substitutional Ru on Al sites at the RuAl(110)/TiN(111) interface (Ti-terminated TiN), Al-site antisite 1.3 Å from the interface, one per 1.64 nm², 13:21 cell match, 11.3° rotation, TiN strain 1.7% and -1.2% by DFT (r2SCAN) (remark: not checked against measurements; an idealized interface, with no sites tried inside the TiN) → segregation energy E_seg (zero: solute substituting in bulk RuAl, negative: bound) -0.14 eV
Cl-for-Ru substitution at the Σ9 (221)[1$\bar{1}$0] STGB of CsCl-type RuAl, solute on the most highly compressed Ru site, 0.80 nm² of boundary per solute atom by DFT (r2SCAN) (remark: not checked against measurements; the solute relaxes over 1 Å off that site) → segregation energy E_seg (zero: solute substituting in bulk RuAl, negative: bound) -1.05 eV